Calculated properties

With GGA-PBE, we obtain for Zr2CN (space group #12) a formation energy from the elements of -1.4 eV per atom. With GGA-PBEsol, we obtain for Hf3CN (space group #148) a density of 13.37 g/cm3, a lattice parameter a of 5.567 Å and a Hf–neighbour distance averaged over the 4 closest atoms of 2.257 Å. Calculations on MoSeS (space group #7) (superlattice with a 2 + 2 repeat) with PBE+D3(BJ) yield a volume per atom of 19 A^3/atom. Calculations on Li3PSe2S2 (space group #42) (superlattice with a 1 + 1 repeat) with PET-OMAD-S (machine-learned potential) yield a formation energy from the elements of -0.8 eV per atom. With r²SCAN, we obtain for BaCaNb2O6 (space group Amm2) a lattice parameter a of 8.098 Å, a b lattice parameter of 5.714 Å, a c of 5.751 Å, a density of 5.732 g/cm3, a nearest-neighbor distance averaged over all atoms of 2.150 Å and a Nb–neighbour distance averaged over the 6 closest atoms of 2.026 Å. With GGA-PBEsol, we obtain for PdAuBi8 intermetallic (space group #21) a volume per atom of 28 A^3/atom. With r2SCAN+rVV10, we obtain for a sheet of ZrSSe (two layers, turned 180°, S over Se) (remark: doubtful) a VBM depth below vacuum of 6.3 eV. Calculations on Li2Zn3Te4 (space group P-43m) with LDA yield a density of 5.334 g/cm3, a nearest-neighbor distance averaged over all atoms of 2.622 Å, a lattice parameter a of 6.076 Å and a Li–neighbour distance averaged over the 4 closest atoms of 2.631 Å.